First-principles data

[PBE0-D3(BJ)//ωB97X-D3(BJ)] gas-phase ligand-exchange reaction SiH₂F₂ + BH₃ → SiH₃F + BH₂F (remark: not checked against measurements): H(TS) − H(separated reactants) at 298 K on the singlet (S = 0) surface = 33.0 kJ mol⁻¹
[PW6B95-D3(BJ)//ωB97X-D3(BJ)] gas-phase conversion of MoCl₃I to MoCl₂I₂ via protonolysis by HI with release of HCl (remark: the same calculation in ωB97M-V missed its lab check on activation energies; part of the path wasn't followed, so the barrier may be higher): transition-state enthalpy relative to the separated reactants at 298 K for the triplet pathway = 39.8 kJ mol⁻¹